Calculated properties

## Cl diffusion along the coincidence interface of Ir(111) with two sheets of graphene, surface cell ratio 13:16, relative rotation 13.9°, residual graphene strain -0.5% / -0.5%
rev-vdW-DF2 results
remark: the same calculation in r2SCAN missed its lab check; an idealized interface
Em of the substitutional Cl–Ir vacancy pair along [-101]: 1.95 eV
Em of the substitutional Cl–Ir vacancy pair along [1-21]: 1.95 eV
diffusion barrier of the Cl interstitial or interstitialcy along [-101]: 0.59 eV
diffusion barrier of the Cl interstitial or interstitialcy along [1-21]: 0.59 eV